Q: What does r2SCAN meta-GGA give for ZrPd₂Zn in P6₃/mmc, hexagonal?
A: The formation enthalpy is -0.68 eV/atom.

Q: What does r2SCAN+rVV10 give for P8Cl in C2/m?
A: The formation enthalpy is -0.10 eV/atom.